{"compound": "fluorinated alpha-Al₂O₃(0001), 15.3 F/nm²", "system": "ligand transfer F* + HCl → Cl* + HF, which hands Cl to a top Al atom (originally bonded to 3 O and 3 F), in-plane supercell area: 1.37 nm2", "method": "r2SCAN+rVV10", "transition-state Bader charge of the reacting Al atom [e]": 2.58, "transition-state Bader charge of the reacting F atom [e]": -0.78, "transition-state Bader charge of the reacting H atom [e]": 0.69, "transition-state Bader charge of the reacting Cl atom [e]": -0.73}